Compound  Symmetry  Method  Volume [Å³/atom]
MgAg$_{2}$SnS$_{4}$  I$\bar{4}$  LDA  22.4